Computed values

P-4m2 InGaAs2(001) [zincblende (100)] on Fm-3m CrN(100) / r2SCAN+rVV10 with HSE06 band edges / hole barrier from InGaAs₂ into CrN 0.68 eV / electron barrier from CrN into InGaAs₂ -0.38 eV